At the PBEsol+D3(BJ) level, Ge substituting for Ga (site 6 of 7) in Ga7AlP2As6 in R3m (1 in 21) (remark: doubtful) shows a net μ_spin per cell of 0.000 μB and a max. atomic spin moment m_s of 0.000 μB.